Computed values

According to optB86b-vdW, selenium-site arsenic (site 2 of 5) in ordered ZrSnS1.5Se2.5 (P3m1) (1 in every 20 substituted) (remark: doubtful: the moment doesn't fit the electron count, so bands are partly filled on this k-mesh) has a total spin moment per cell of 0.556 μB and a largest local magnetic moment (spin contribution) of 0.084 μB.

At the TM level, iron-site ruthenium in FeIr7 intermetallic (I4/mmm) (1 in every 4 substituted) (remark: doubtful) shows a total spin moment per cell of 3.429 μB.

According to GGA-PBEsol, a neutral scandium-on-iron antisite defect in scandium bismuth iron oxide (ScBiFe2O6) (Amm2) (30-site supercell) (remark: not the ground state) has a total spin moment per cell of 25 μB and a largest local magnetic moment (spin contribution) of 3.637 μB.

At the r2SCAN+rVV10 level, iodine-site bromine (site 2 of 4) in molybdenum iodide (MoI3) (Pmmn) (1 in every 24 substituted) shows a total spin moment per cell of 0.000 μB and a largest local magnetic moment (spin contribution) of 2.205 μB.